First-principles data

Crystal  Space group  Case  Method  Remark  Result
Zn-Hf co-doped wurtzite AlN with 8.33% Zn and 8.33% Hf on the cation sites  -  ε = +1% (biaxial), (0001) film, Al40Zn4Hf4N48 SQS supercell, collective wurtzite-to-wurtzite inversion via the layered-hexagonal geometry  HSE06 on r2SCAN+rVV10 geometries  not checked against measurements  ferroelectric switching barrier 292.7 meV per formula unit
zero-bias junction of w-Al0.67Sc0.33N(0001) with Ti-terminated TiN(111) on both sides  -  8 cation planes thick, ordered alloy with zigzag chains of the rarer cation, rock-salt TiN strained to fit the film, abrupt single-domain model, with Hf in place of all the outermost cations at its top interface, at the bottom electrode  PBEsol with a finer k-mesh on r2SCAN+rVV10 geometries  the same calculation in r2SCAN+rVV10 missed its lab check; the electrode is strained by up to 5.6%; includes any change in the interface's bonding  Φn(P away from electrode) − Φn(P toward electrode) -1.21 eV
2H-MoTe2  P63/mmc  Cd_Mo defect, chemical potentials referenced to the elemental phases  r2SCAN+rVV10 with HSE06 band edges  not checked against measurements  midgap formation energy 3.33 eV; defect charge state q (EF at midgap) 0.00 e
Pd in place of one Cu atom in the top plane of the Cu(100) surface  -  -  r2SCAN+rVV10 on rescaled rev-vdW-DF2 geometries  the same calculation in rev-vdW-DF2 missed its lab check on pure metals  ΔE_sub (Pd from Pd(s), Cu to Cu(s)) -0.45 eV; segregation energy E_seg with respect to the same type of site at a depth of 5.4 Å (negative if this site is favoured) -0.08 eV
the transition state of the gas-phase protolysis TaH3Cp2 + PH3 → TaH2(PH2)Cp2 + H2  -  singlet path  ωB97X-D3(BJ)  -  breaking Ta–H bond length 1.87 Å; Mayer bond index of the breaking Ta···H bond 0.48; breaking H–P bond length 1.80 Å; Mayer bond index of the breaking H···P bond 0.30; incipient Ta–P bond distance 2.87 Å; Ta–P Mayer bond order (forming bond) 0.64
bilayer of GaSe-type Ga2SSe (Se-Ga-Ga-S from the bottom) on GaSe-type Ga2SSe (S-Ga-Ga-Se from the bottom) midway between AbbA BaaB and AbbA CbbC stacking  -  anion positions in capital letters, lowest atomic plane first  optB86b-vdW  not checked against measurements; sensitive to the choice of valence shells  ΔE w.r.t. AbbA BaaB stacking 13.70 meV per unit cell; interlayer distance between facing atomic planes 3.358 Å
the reaction SiH4* + F* → SiH3* + HF* on Ru(0001) precovered with 11.8 F per nm²  -  1.02 nm² cell  harmonic transition-state theory on r2SCAN+rVV10//rev-vdW-DF2  the same calculation in rev-vdW-DF2 missed its lab check on clean surfaces' barriers; the barrier may be too high, as the path starts above the reactants' lowest state; only an estimate, as no saddle converged  log10 of the forward rate constant in site⁻¹ s⁻¹ at 200 °C and unit coverages -2.3; log10 of the forward rate constant in site⁻¹ s⁻¹ at 300 °C and unit coverages 0.4; log10 of the forward rate constant in site⁻¹ s⁻¹ at 400 °C and unit coverages 2.3
Ta2O5 in the amorphous state  -  reaction Ta-O + H2S → Ta-SH + H-O of one molecule with one Ta-O bond, minimum from a search over such bonds  rev-vdW-DF2 on r2SCAN+rVV10 geometries  the same calculation in r2SCAN+rVV10 missed its lab check on reaction energies; a learned potential made the glass; the search is unsure in glasses with a metal; the attacked bond doesn't fully break  ΔE_rxn (vs. free molecule + empty glass, negative = favourable) 0.01 eV
wurtzite GaN  P63mc  Ge on Ga's site next to interstitial N, charge +1, C1 but nearly Cs symmetry, local vibrational mode: the highest of 4, mainly a stretch of N-N  r²SCAN  -  harmonic ¹⁴N → ¹⁵N isotope shift for the defect N atom -21.5 cm⁻¹; harmonic isotopic shift on substituting ¹⁵N for ¹⁴N at a site 1.34 Å from the defect's N -20.8 cm⁻¹
Si(100)(2×1) with 0.5 ML NH2 and 0.5 ML H paired on each dimer, with NH2 confined to one side of the row  -  O atom (in C5H2F6O2; bonded to C, and to Si of the surface; accepting an H bond from O) of reacted hexafluoroacetylacetone (enol) (inserted into a surface Si-Si bond), areal coverage of 0.85 per square nanometer  PBEsol ΔSCF on r2SCAN+rVV10 geometries  its lab check passed, but had no case like this; other products may be lower  O 1s core-level binding energy (CLBE, from the surface's pre-adsorption vacuum level, aligned to one measured peak) 536.44 eV
a-In–Ga–Zn–O with cation ratio In:Ga:Zn = 3:2:1  -  O atom (bonded to 1 In and 2 Ga at 1.84 to 2.08 Å), undefected host, quenched structure no. 3  LAK on r2SCAN geometries  such values missed their lab check; a learned potential made the glass  nuclear quadrupole coupling constant C_Q of ¹⁷O 3.75 MHz
α-cristobalite SiO2(101) with a single-silanol density of 4.9 nm⁻²  -  reaction Ga-O-H* + SiH(NMe2)3 → Ga-O-SiH(NMe2)2* + HNMe2 (next cycle's ligand exchange; following O-H* + GaMe3 → O-GaMe2* + CH4 and then O-GaMe2* + H2O → O-GaMe(OH)* + CH4 and then O-GaMe(OH)* + H2O → O-Ga(OH)2* + CH4; the grafted Ga is bonded to one O and one OH of the surface), periodic cell with a 1.63 nm² cross section  r2SCAN+rVV10  the starting surface has a lower form  slab HOMO energy vs. vacuum before reaction -7.76 eV; slab LUMO energy relative to vacuum before the reaction step -1.70 eV; change in outward dipole moment per cell from the initial surface to the transition state 1.23 e Å
the aqueous cleavage of the Si-C bond of Si(OH)2F-CH3 (a cluster model of a low-k organosilicate) by F⁻ with NH4⁺  -  3 further explicit waters, etchant at 1 mol/L, its parts already together, associative path  r2SCAN-D4/SMD//B3LYP-D4  this method missed its lab check; the change with temperature is unreliable  log10 of the Eyring rate constant per bond (s⁻¹) at 80 °C and 1 M preassociated etchant -11.4
cubic Co1 Si2  Fm-3m  randomly distributed Ga_Si substitutional defects, defect-to-lattice-site ratio 2.9:100, corresponding to 4% of the silicon positions  PBEsol  -  density of states at the Fermi level 0.37 states/(eV atom)
La-doped tetragonal (P42/nmc) HfO2 with La on 6.25% of cation sites and compensating vacancies on 1.56% of O sites  -  lattice-matched to the polar phase's (111) plane under +3% biaxial strain, own minimum-energy orientation, cation disorder from a single Hf30La2O63 SQS  HSE06 on r2SCAN+rVV10 geometries  the same calculation in r2SCAN+rVV10 missed its lab check; the tetragonal cell is distorted, and is tetragonal only on average  energy relative to the polar orthorhombic Pca2_1 film -3.9 meV per formula unit
gaseous MoCl5(OH)  -  name: pentachloro(hydroxo)molybdenum  CCSD(T)//ωB97X-D3(BJ)  not checked against measurements; a large triples correction  adiabatic ionization energy (rearranged cation) 9.20 eV; vertical electron affinity EA_v 4.30 eV; vertical detachment energy of the anion 4.68 eV
reaction NH2* + O* → NH* + OH* on Sc/Si-terminated ScSi(010) (axes c < a < b)  -  -  r2SCAN+rVV10//rev-vdW-DF2  the same calculation in rev-vdW-DF2 missed its lab check  energy barrier measured from the isolated adsorbed reactants 1.21 eV
Si–Ge bond cleavage in SiH2(GeH3)-GeH3 (a cluster model of SiGe) by HF2⁻ in aqueous solution  -  2 additional explicit water molecules, 1 M etchant, associative mechanism  ωB97M-V/SMD//B3LYP-D4  this method missed its lab check; ωB97M-V's barriers for Ge and SiGe are far above those from measured etch rates  gas-phase electronic component of the free-energy barrier at 25 °C -0.7 kJ mol⁻¹; implicit solvation contribution to the free energy barrier at 25 °C 43.4 kJ mol⁻¹; ZPE correction to the activation free energy at 25 °C -6.7 kJ mol⁻¹; ΔH_therm contribution to ΔG‡(25 °C) 3.4 kJ mol⁻¹; entropic component of the activation free energy (−TΔS, 25 °C) 40.8 kJ mol⁻¹
reaction Ni(dmap)2* → Ni(CH3N(CH3)CH2C(CH3)O)(dmap)* + H* on Al-terminated NiAl(100)  -  dmap: 1-dimethylamino-2-propoxide  r2SCAN+rVV10//rev-vdW-DF2  the same calculation in rev-vdW-DF2 missed its lab check; the barrier may be too low, as DFT didn't follow the whole path  transition-state level on the energy profile, with the gas-phase reactant as zero -5.03 eV
amorphous ternary oxide containing indium and gallium in a mole ratio of 1 to 5  -  O atom (neighbours Ga at 1.86 Å (which has 4 O), Ga at 1.90 Å (5 O), Ga at 1.90 Å (5 O)), melt-quench model no. 6, without defects, 1 eV smearing, energy calibration from the experimental ZnO peak position  LAK with a full core hole on r2SCAN geometries  not checked against measurements; a learned potential made the glass  O K-edge XANES peak cross-section (only peak) 1.34 Mb
monoclinic ZrO2  P21/c  Cl on O's site next to Ga on Zr's site, charge +1, spin 1/2, on the O site with 3 Zr at a mean 2.09 Å, about C1 symmetry, nucleus: Zr with 7 O at 2.05 to 2.30 Å, 2.05 Å from the atom with the most spin  HSE06  this charge is never the stable one; the isotropic part is numerically unsure by about 3 MHz; the isotropic part lacks core polarization  isotropic component of the ⁹¹Zr hyperfine tensor 12.9 MHz
vapor-phase exchange reaction of Nb(CH3O)5 with SiH3N(CH3)2 yielding Nb(N(CH3)2)(CH3O)4 and SiH3OCH3  -  -  ωB97X-D3(BJ)  -  length of the newly formed Nb–N bond in the first product 1.97 Å; MBO(Nb–N) for the new bond in the first product 0.98; charge on Nb in the first product from Hirshfeld population analysis 0.97 e; r_Si–O (new bond in product 2) 1.65 Å; Mayer's bond order for the new silicon-oxygen bond in the second-listed product 1.13; Hirshfeld charge on Si in the second product 0.38 e
interstitial H in amorphous In-Ga-Zn-O with an In:Ga:Zn atomic ratio of 1:4:1  -  simulation cell of 174 atoms, sample ID 6  DD-PBE0 + transition-state theory with r2SCAN prefactors  a learned potential made the glass; the activation energy is too high, to judge by measurements  activation energy Ea for diffusion of the defect with charge +1 between 100 and 400 °C 1.35 eV; log₁₀(D₀ / cm² s⁻¹) for charge state +1, 100–400 °C -1.2
orthorhombic Si2 Ti1  Cmcm  Ni diffusing by the vacancy mechanism, on the Si site, paired with a V_Si, axes a < c < b  r²SCAN  -  Q_Bader(Ni), lowest-energy state -0.53 e; μ(Ni) in the lowest-energy state 0 μ_B; relaxation volume in the lowest-energy state -6.9 Å3; d_min(Ni-Si) in the lowest-energy configuration 2.38 Å; d_min(Ni-Ti) in the lowest-energy configuration 2.64 Å
4H-SiC  -  Y_Si defect, 4H polytype, quasi-cubic Si site, q = 0, spin moment 1 μB, isotropic average  HSE06 (partly with r2SCAN force constants) + T-matrix and Boltzmann transport  the same calculation in r2SCAN missed its lab check; leaves out scattering by the defect's spin or reorientation; rough, as its electronic state depends on the k-points  κ_lat(300 K) at a defect concentration of 1×10¹⁷ cm⁻³ 466 W m⁻¹ K⁻¹; lattice thermal conductivity (LTC) with 1 × 10^18 defects/cm^3 at T = 300 K 431 W m⁻¹ K⁻¹; phonon thermal conductivity at 300 K and a defect density of 1 × 10¹⁹ cm⁻³ 314 W m⁻¹ K⁻¹; κL at 300 K with 1 × 10²⁰ defects/cm³ 144 W m⁻¹ K⁻¹
a-In–Ga–Zn–O with cation ratio In:Ga:Zn = 3:1:1  -  Ga atom (neighbours O at 1.87, 1.91 and 1.96 Å; nearest metal Ga at 2.89 Å; 1.64 Å from the defect) with the most spin in its sphere at an O vacancy with one H 2.4 Å away (charge 0; as H on metal; the missing O was bonded to 3 In and 1 Ga; the metals nearest to the vacant site are Ga at 1.6 Å, In at 2.3 Å, In at 2.5 Å, In at 3.6 Å and Ga at 3.8 Å)  HSE06 on r2SCAN geometries  a learned potential made the glass; it may ionize in a larger cell; this form is never the stable one in HSE06  s-projected atomic spin population (PAW sphere) 0.184 electrons; atomic p spin population (PAW sphere) 0.089 electrons; nd↑ − nd↓ in the atom's PAW sphere 0.010 electrons
Ge(111), with one H on each top Ge atom  -  ordered monolayer of the alkene C6H12 (Ge-H* + R-CH=CH2 → Ge-CH2CH2R*, R = butyl), 4.81 molecules per nm², 2 per cell  r2SCAN+rVV10 on rev-vdW-DF2 geometries  this kind of calculation missed its lab check; such changes were mostly too negative  ΔΦ (vacuum level shift, no band bending) -0.87 eV
zinc blende InP  -  Ga_P defect, lowest-energy configuration for each charge state  r²SCAN  the same atoms are lower as another defect; the spin is unsure  relaxation volume for q = +1, EF at the VBM 11.6 Å3; ΔV_rel (q = +1, EF = EC) 25.2 Å3; strain derivative of the defect formation energy, dE_f/dε, for biaxial tension in the (001) plane, q = +1, EF at the VBM -45 meV/%; first derivative of the defect formation energy with respect to tensile strain, [110] uniaxial stress, q = +1, Fermi level pinned at the top of the valence band -22 meV/%
cleavage of Si-Ge in Si(OSiH3)2(GeH3)-GeH3 by aqueous F⁻ (model cluster for SiGe with its native oxide on top)  -  3 additional explicit water molecules, 1 M etchant, associative mechanism  ωB97M-V/SMD//B3LYP-D4  this method missed its lab check; ωB97M-V's barriers for Ge and SiGe are far above those from measured etch rates  gas-phase electronic component of the free-energy barrier at 25 °C -123.8 kJ mol⁻¹; implicit solvation contribution to the free energy barrier at 25 °C 83.3 kJ mol⁻¹; ΔH_therm contribution to ΔG‡(25 °C) -4.8 kJ mol⁻¹; entropic component of the activation free energy (−TΔS, 25 °C) 70.8 kJ mol⁻¹
decomposition of Ni(CH2CHCH2)2* to Ni(CH2CHCH2)* + CH2CHCH2* on CH2CHCH2-covered Ni/Si-terminated NiSi(111) at 1.7 CH2CHCH2/nm²  -  simulation cell of 1.16 nm² in the surface plane  RPBE//rev-vdW-DF2  the layer rearranges into a higher form than its reference, and a lower one may exist  activation barrier relative to the adsorbed reactant 0.12 eV; transition-state level on the energy profile, with the gas-phase reactant as zero -0.27 eV
α-Al2O3  R-3c  Mg on Al's site next to Mg on Al's site, charge 0, spin 1, about Ci symmetry  PBEsol on HSE06 geometries  -  combined contribution of all aluminum atoms to the net spin magnetisation -0.01 electrons; combined contribution of all magnesium atoms to the net spin magnetisation 0.01 electrons; combined contribution of all oxygen atoms to the net spin magnetisation 2.00 electrons
silicon vacancy close to the Si(111)/SiO2 interface  -  8.0 Å into the Si from interface 1, at a site bonded to 4 Si  r²SCAN  one site in one model; a metastable level in HSE06; a nearby site is lower; a lower state of another sort isn't counted; the same calculation in HSE06 missed its lab check  thermodynamic charge-state transition energy (0/-1) from the top of the silicon valence band 0.61 eV; thermodynamic charge-state transition energy (-1/-2) from the top of the silicon valence band 0.62 eV